Simulation summary

O_i at the (11-21) twin boundary in WC-type TaN (one solute atom per 0.66 nm²) was studied in PBEsol (remark: not checked against measurements), where its segregation energy at the most stable site, relative to an interstitial site in bulk TaN (negative = favourable) equals -1.36 eV.
An H atom (neighbours Ga at 1.56 Å (which has 3 O), Ga at 2.06 Å (4 O); nearest O at 2.38 and 2.54 Å) at an O vacancy with one H 3.7 Å away (charge 0; as H on metal; the missing O was bonded to 3 Ga; the metals nearest to the vacant site are Ga at 1.8 Å, Ga at 1.9 Å, In at 2.7 Å, Ga at 2.9 Å and Ga at 3.8 Å) in amorphous In-Ga-O with In:Ga = 1:2 was studied in LAK on r²SCAN geometries (remark: not checked against measurements; a learned potential made the glass; this form is never the stable one in HSE06), where its isotropic ¹H HFCC equals 8.8 MHz, its weakest principal hyperfine coupling to the hydrogen-1 nucleus equals 7.6 MHz, its principal value of A(¹H) with the second-largest magnitude equals 8.4 MHz and its principal value of A(¹H) with the largest magnitude equals 10.5 MHz.
An O atom (in a molecule with no bond to the surface; bonded to C and Si; accepting 2 H bonds from O) of intact adsorbed SiMe3(OEt) on hydroxylated (0001) surface of α-Al2O3 with a bridging OH density of 15.3 nm⁻² (coverage 0.73 per nm²) was studied in PBEsol ΔSCF on r²SCAN+rVV10 geometries (remark: not checked against measurements), where its core-level O 1s binding-energy shift (relative to O bonded to C and Si in gaseous SiMe3(OEt)) equals -0.54 eV.
HCl* → Cl* + H* on Si-terminated NiSi2(111) with 15.6 Ni/nm² precoverage (1.15 nm² cell) was studied in rev-vdW-DF2 (remark: not checked against measurements), where its energy of reaction with all species adsorbed separately equals -0.52 eV.
One Ne atom in a-Zr2Al2O7 (at one cell's bottleneck, in a ring of 4 Al, 1 Zr and 5 O atoms, centred 0.91 Å from the nearest atom of the undisturbed glass, closest contact Ne to O 2.24 Å) was studied in transition-state theory on r²SCAN+rVV10 (remark: not checked against measurements; a learned potential made the glass; bonds of the glass change; uncertain by an order of magnitude or more; a real film may be far more permeable), where its log10 of that cell's dilute-gas permeability in mol/(m s Pa) at 25 °C equals -68.5, its log10 of that cell's dilute-gas permeability in mol/(m s Pa) at 200 °C equals -48.5 and its log10 of that cell's dilute-gas permeability in mol/(m s Pa) at 400 °C equals -38.3.
Mg in an interstitial position in zincblende cadmium telluride (in the growth that favours it most, with chemical potentials relative to the elements of -1.02 eV for Mg) was studied in r²SCAN+rVV10 with HSE06 band edges (remark: a lower state may be missing; not checked against measurements), where its formation energy in the +2 charge state with the Fermi level at the valence band maximum equals -0.84 eV and its midgap formation energy equals 0.73 eV.
the gas-phase oxidative addition CoCp(CO) + GeH4 → CoH(GeH3)Cp(CO) was studied in CCSD(T)//ωB97X-D3(BJ) (remark: the same calculation in ωB97M-V missed its lab check on transition metals' reaction enthalpies), where its ΔHr(T = 298 K) equals -135.2 kJ/mol.
A substitutional C impurity at the O site adjacent to a substitutional P impurity at the Si site in α-quartz silicon dioxide (space group P3221) (in its lowest form at each charge) was studied in HSE06 (remark: the supercell may bias an open shell's anisotropy; not checked against measurements), where its dΔE_f/dε for (001) in-plane biaxial strain (positive in tension), q = +1, εF = 0 at the VBM equals 7 meV/%, its lowest slope of formation energy vs. tensile strain among defect orientations, uniaxial stress along [100], charge +1, Fermi level at the valence band maximum equals -16 meV/% and its formation energy change per unit tensile strain under [100] uniaxial stress, highest value over orientations, q = +1, EF at the valence band maximum equals 23 meV/%.
A substitutional Ga impurity at the Al site adjacent to a substitutional Hf impurity at the Al site in w-aluminum nitride (charge 0, spin 1/2, about C1 symmetry, nucleus: Ga with 4 N at 1.93 to 1.95 Å, part of the defect, 3.14 Å from the atom with the most spin) was studied in r²SCAN on HSE06 geometries, where its ⁶⁹Ga quadrupolar coupling constant CQ equals 6.32 MHz and its atomic spin population (Voronoi partitioning) equals 0.007 electrons.
The band of the bend of OH bonded to Ga and In (the lower in wavenumber of 2 such; one mode per cell) at the reacting site after the step O-H* + SiH3(NiPr2) → O-SiH3* + HNiPr2 on amorphous InGaZnO4 with a surface OH density of 6.9 nm⁻² (1.2 nm² cell) was studied in r²SCAN+rVV10 (remark: such values missed their lab check in r2SCAN+rVV10; one small patch, and a learned potential made the glass; the product may have lower forms; less sure, as it couples to atoms that were held), where its harmonic normal-mode frequency equals 428 1/cm and its harmonic frequency ω of the deuterated analog (D for H) equals 312 1/cm.
the gas-phase dissociative electron attachment e⁻ + Ti(NCO)(NMe2)3 → Ti(NMe2)3 + NCO⁻ was studied in B2GP-PLYP-D3(BJ)//ωB97X-D3(BJ) (remark: not checked against measurements), where its thermochemical reaction threshold ΔE(0 K) equals 1.74 eV.
Within r²SCAN, a Zn atom (bonded to 4 O; 3.84 Å from the defect) at an O vacancy holding one H (charge +1; as H on metal; the missing O was bonded to 2 Ga and 1 Zn; nearest metals Ga at 1.8 Å, Ga at 2.7 Å, Zn at 3.0 Å, Zn at 3.5 Å and Ga at 3.6 Å) in amorphous Ga-Zn-O with Ga:Zn = 1:1 (remark: such values missed their lab check; a learned potential made the glass) is found to have a QCC C_Q for Zn-67 of 19.4 MHz and an asymmetry ηQ of the quadrupole coupling tensor of 0.65.
Within r²SCAN+rVV10, a (110) superlattice of perovskite SrTiO3 and SrSnO3 (1 and 1 cation planes in turn, stress-free, space group P21, pseudocubic axes a ≤ b) (remark: not checked against measurements; omits the quantum motion that keeps real SrTiO3 non-polar) is found to have a polar displacement parallel to a averaged over titanium sites of 0.000 Å, a site-averaged Ti polar displacement δb of 0.000 Å, an average polar shift of Ti in the c direction of 0.148 Å and an ionic polarization P_ion (nominal charges) of 11.6 μC/cm2.
Within LAK on r²SCAN geometries, a Zn atom (bonded to 4 O; 3.54 Å from the defect) at an O vacancy (charge +2; the missing O was bonded to 1 Ga and 2 Zn; nearest metals Zn at 1.7 Å, Ga at 2.6 Å, Zn at 3.1 Å, Zn at 3.2 Å and Ga at 3.3 Å) in amorphous Ga-Zn-O with Ga:Zn = 1:2 (remark: such values missed their lab check; a learned potential made the glass) is found to have a QCC C_Q for Zn-67 of 14.3 MHz.
Within rev-vdW-DF2, S diffusion into the stepped Ir(211) surface (1.4 S atoms/nm², from its most stable site up to 2.15 Å deep to that 2.15 to 4.3 Å deep) (remark: not checked against measurements; a host atom moved far off its site; the saddle leads to a state with a displaced host atom; not the effective barrier, as the route passes a lower minimum that would trap the atom) is found to have an energy of the saddle point relative to the starting site, without zero-point energy of 3.20 eV.
Within G0W0@ωB97X-D3(BJ)//ωB97X-D3(BJ), gaseous In(NCO) (name: (isocyanato)indium) is found to have a binding energy of occupied level 1 counted down from the HOMO, degenerate levels counted once of 9.7 eV.
Within rev-vdW-DF2 with spin-orbit coupling, 4L GaS (AbbA BccB CaaC AccA stacking) (sites lettered from the bottom, anions in capitals) (remark: not checked against measurements) is found to have a VBM energy at 0.10 of the way from Γ to K, with the vacuum level above the slab set to zero of -5.933 eV, a layer-resolved VBM weight (layer 1, numbered bottom to top) of 13 %, a layer-resolved VBM weight (layer 2, numbered bottom to top) of 36 %, a layer-resolved VBM weight (layer 3, numbered bottom to top) of 37 %, a layer-resolved VBM weight (layer 4, numbered bottom to top) of 14 % and a CBM at Γ vs. vacuum (top surface) of -4.183 eV.
The ligand transfer F* + SiHCl(CH3)2 → H* + SiFCl(CH3)2, which hands H to a top Ga atom (originally bonded to 5 F) on GaF3(01-12) at its fivefold site (2.01 nm² cell) was studied in HSE06-D3(BJ)//r²SCAN+rVV10 (remark: not checked against measurements), where its energy of the lowest-energy bound state located relative to the separated reactants equals -1.41 eV and its ΔE (most strongly bound state found → separated products) equals 1.24 eV.
Within r²SCAN+rVV10, Cs adatom on a free-standing 1T-ZrS2 monolayer containing a single top-layer S vacancy (where it lands from above, in a periodic sheet of 47 atoms) (remark: the spin state depends on the k-mesh) is found to have a HOMO energy relative to the vacuum level on the atom's side of -4.24 eV and a LUMO energy relative to the vacuum level on the atom's side of -4.14 eV.
solid CB4F6O (SMILES [O+]#C[B-](B(F)F)(B(F)F)B(F)F) (molecular crystal, space group P21/c, 8 formula units per primitive cell) was studied in rev-vdW-DF2 (remark: this method missed its lab check on differences between like compounds; melting and decomposition are ignored; this functional's sublimation energies depend on the pseudopotentials), where its decadic logarithm of the saturation pressure p_sat in Pa at -75 °C equals -1.5, its decadic logarithm of the saturation pressure p_sat in Pa at -25 °C equals 2.1, its decadic logarithm of the saturation pressure p_sat in Pa at 25 °C equals 4.4 and its temperature at which the vapour pressure of the solid reaches 1 Torr equals 249 K.
Substitutional C adjacent to substitutional Sb in alpha-germanium (at the measured lattice, charge +1, C3v symmetry, local vibrational mode: the highest of 2, 2-fold degenerate) was studied in r²SCAN, where its mode frequency (harmonic) equals 514 1/cm, its harmonic mode frequency ω (64-site supercell, Brillouin zone sampled at one point) equals 525 1/cm and its vibrational frequency in the harmonic approximation with the defect's C labelled as ¹³C rather than ¹²C equals 495 1/cm.
An In atom (with a share of the trapped electrons; neighbours O at 2.11, 2.14, 2.23 and 2.51 Å; nearest metal Zn at 2.83 Å; 1.56 Å from the defect) at an O vacancy with one H 3.3 Å away (charge -1; as H on metal; the missing O was bonded to 2 In and 2 Zn; the metals nearest to the vacant site are In at 1.6 Å, Zn at 1.8 Å, Zn at 2.0 Å, Zn at 2.3 Å and Zn at 3.6 Å) in amorphous In-Ga-Zn-O (In:Ga:Zn = 5:1:6) was studied in r²SCAN (remark: not checked against measurements; a learned potential made the glass; it may ionize in a larger cell; metals trap two of the electrons, and in HSE06 such forms are almost never as stable as charge +1; without the cell's charged background, about 0.2 eV higher per unit of positive charge; with the core hole its sign may differ), where its In 1s BE shift (initial state only) vs. mean In BE of the defect-free film equals 0.27 eV and its initial-state contribution to the In 1s binding energy shift, referenced to the same atom with no defect present equals 0.11 eV.
Within ωB97M-V/SMD//B3LYP-D4, the intermediate in the aqueous cleavage of the Si-O bond of Si(OSiH3)2(O⁻)-OSiH3 (a cluster model of SiO2 in an alkali) by F⁻ (3 further explicit waters, etchant at 1 mol/L, associative path; at this point: adduct) (remark: continuum solvation is poor at so high a charge) is found to have a WBI(Si–O_leaving) of 0.45, a net atomic charge of the silicon centre from intrinsic atomic orbitals of 1.85 e, an IAO charge q(O) of the leaving atom of -1.02 e and a Si–F Wiberg index for the newly created bond of 0.46.
the gas-phase formation of RuH2Cl2 and SiH3Cl from RuHCl3 and SiH4 via ligand exchange was studied in transition-state theory with Eckart tunneling on ωB97M-V//ωB97X-D3(BJ) (remark: not checked against measurements; a ground state's spin is unsure; spin-contaminated; needs a change of spin, so may be far slower; a path in another spin may be far faster), where its log₁₀ reaction probability per collision (100 °C, singlet surface, high-pressure limit) equals -6.4, its log₁₀ reaction probability per collision (200 °C, singlet surface, high-pressure limit) equals -5.9, its log₁₀ reaction probability per collision (300 °C, singlet surface, high-pressure limit) equals -5.6 and its log₁₀ reaction probability per collision (400 °C, singlet surface, high-pressure limit) equals -5.3.